Calculated properties

Within r²SCAN+D3(BJ), neutral V(Ca) (site 1 of 3) in Ca5 Mg1 S6 [C2/m] (supercell of 36 atoms) (remark: doubtful: the moment doesn't fit the electron count, so bands are partly filled on this k-mesh) is found to have a net spin moment of the cell of 1.01 μB and a largest spin moment on one atom of 0.142 μB. Within DFT-PBEsol, neutral V(F) (site 2 of 3) in F7 In1 Sc2 [Cmmm] (supercell of 30 atoms) is found to have a net spin moment of the cell of 1 μB and a largest spin moment on one atom of 0.097 μB.